Calculations on the reaction [C3H4F3S]* + Hf(NMe2)4 → NMe2* + [C3H4F3S]Hf(NMe2)3 (Hf(NMe2)4 = tetrakis(dimethylamido)hafnium) at a full inhibitor layer of CF3C2H4SH (bound by CF3C2H4SH → C3H4SF3* + ½ H2; 5.7 per nm²), less one molecule per cell, on clean ruthenium (0001) surface (1.57 nm² cell) with optB88-vdW//r2SCAN+rVV10 (remark: not checked against measurements; a surface atom is drawn up, over an unknown barrier; from a constrained structure, not a true saddle; the reference layer relaxed to a lower form) yield a transition-state energy referenced to the reactants at infinite separation of 4.47 eV and an E_a from the adsorbed state of 5.22 eV.

Calculations on the reaction Hf(NMe2)4 → Hf(NMe2)3* + NMe2* (Hf(NMe2)4 = tetrakis(dimethylamido)hafnium) at a full inhibitor layer of tris(dimethylamino)(methyl)silane (bound by SiMe(NMe2)3 → SiC5H15N2* + C2H6N*; 1.3 per nm²) on clean tungsten (110) surface (1.48 nm² cell) with rev-vdW-DF2//r2SCAN+rVV10 (remark: not checked against measurements; the inhibitors move aside, over an unknown barrier) yield a transition-state energy referenced to the reactants at infinite separation of 2.12 eV, an E_a from the adsorbed state of 2.92 eV, a transition-state destabilization by the inhibitor (positive if raised), inhibited minus uninhibited surface at their respective best sites of 5.12 eV and an E(adsorbed products) − E(separated reactants) of 1.42 eV.

With ωB97M-V//r2SCAN+rVV10, we obtain for the reaction O-H* + Y(MeCp)3 → O-Y(MeCp)2* + MeCpH (Y(MeCp)3 = tris(methylcyclopentadienyl)yttrium) at a full inhibitor layer of aniline (bound by aniline + OH* → C6H6N* + H2O; 4.2 per nm²), less one molecule per cell, on non-crystalline HfO2 with 6.7 surface OH groups per square nanometer (1.19 nm² cell) (remark: not checked against measurements; a surface atom is drawn up, over an unknown barrier; an unconfirmed saddle; one patch of a glass that a learned potential made) a transition-state energy referenced to the reactants at infinite separation of 1.42 eV, an E_a from the adsorbed state of 2.58 eV and a transition-state destabilization by the inhibitor (positive if raised), inhibited minus uninhibited surface at their respective best sites of 2.16 eV.

With ωB97M-V//r2SCAN+rVV10, we obtain for the reaction RuCpEt(CO)2 → Ru(C5H5)Et(CO)* + CO (RuCpEt(CO)2 = dicarbonyl(cyclopentadienyl)(ethyl)ruthenium) at a full inhibitor layer of bis(dimethylamino)dimethylsilane (bound by SiMe2(NMe2)2 + H* → SiC4H12N* + C2H7N; 2.1 per nm²) on amorphous SiO2 with 4.1 OH per nm² (1.45 nm² cell) (remark: not checked against measurements; from a constrained structure, not a true saddle; one patch of a glass that a learned potential made; the slab has a lower form) a transition-state energy referenced to the reactants at infinite separation of 1.61 eV, an E_a from the adsorbed state of 2.44 eV and a transition-state destabilization by the inhibitor (positive if raised), inhibited minus uninhibited surface at their respective best sites of 0.50 eV.

With r2SCAN+rVV10, we obtain for the reaction [C6H6N]* + Ta(NMe2)5 → NMe2* + [C6H6N]Ta(NMe2)4 (Ta(NMe2)5 = pentakis(dimethylamido)tantalum) at a full inhibitor layer of aniline (bound by aniline → C6H6N* + ½ H2; 5.4 per nm²), less one molecule per cell, on clean copper (111) surface (1.48 nm² cell) (remark: not checked against measurements; a surface atom is drawn up, over an unknown barrier; an inhibitor lifts off the surface, over an unknown barrier; from a constrained structure, not a true saddle; the products lie above the transition state) a transition-state energy referenced to the reactants at infinite separation of 1.42 eV.

With r2SCAN+rVV10, we obtain for the reaction [C8H18O3P]* + Mo(CO)6 → [C8H18O3P]Mo(CO)5* + CO at a full inhibitor layer of octylphosphonic acid (bound by OctPO3H2 → PC8H18O3* + ½ H2; 5.0 per nm²) on pristine TiN(100) (1.78 nm² cell) (remark: not checked against measurements; from a constrained structure, not a true saddle) a transition-state energy referenced to the reactants at infinite separation of 3.27 eV and an E_a from the adsorbed state of 3.82 eV.